Calculated properties

HSE06 hybrid DFT predicts that the O(N)–N(B) pair in h-BN in P6_3/mmc, hexagonal (Cs-symmetric defect with net charge +1, using measured cell parameters) has a mean separation of the defect's nitrogen atom from 2 neighbouring nitrogen atoms of 1.308 Å and a mean separation of the defect's oxygen atom from 2 neighbouring boron atoms of 1.377 Å.